Simulation summary

Calculations on a cubic CuI(100)/tetragonal CdSnAs2(100) stack, coincidence cell 2 with r²SCAN+rVV10 with dielectric-dependent hybrid r²SCAN band edges (remark: not checked against measurements) yield a valence offset (film less substrate) of -0.79 eV and a conduction offset (film less substrate) of 1.96 eV.